Calculated properties

rhombohedral Mg2Al2SbSe5 (R-3m) / r²SCAN+rVV10 (remark: the crystal is unstable) / energy to give off solid Se 1.18 eV per atom